Calculated properties

r2SCAN gives CoZn4 (I4/m) an elastic constant C16 of 0.3 GPa.
r2SCAN predicts that Ca6Bi2ON (Fm-3m) has an elastic constant C11 of 97.9 GPa, an elastic constant C12 of 36.1 GPa and an elastic constant C44 of 49.4 GPa.